Computed values

Formula, Space group, Case, Method, Remark, Result
Bi6ZnO7(PO4)2, C2, "Li on Zn's site, in the growth that favours it most", r2SCAN with HSE06 band edges, -, formation energy with the Fermi level at midgap 0.08 eV
TaCoSr2O6, Fm-3m, substitutional N on the O site (NO), HSE06, -, (+1/0) charge transition level above the VBM 1.54 eV; (+1/0) charge transition level below the CBM 2.44 eV; (0/−1) charge transition level above the VBM 1.84 eV; (0/−1) charge transition level below the CBM 2.14 eV
CaSb2F8, C2/m, "(001) surface, ending in Sb over F", r2SCAN+rVV10, -, theoretical surface bandgap E_g 4.97 eV
In3Rh2Ti3, P-62m, dilute Mn impurity, r²SCAN, it replaces In; with a chemical potential of -0.27 eV for the replaced atom, enthalpy of solution from the pure element 0.27 eV